Calculated properties

Calculations on trigonal NbWHfC3 in P3m1 with MS0 yield a density of states N(E) averaged over approximately EF ± 0.4 eV of 0.329 states/eV per atom.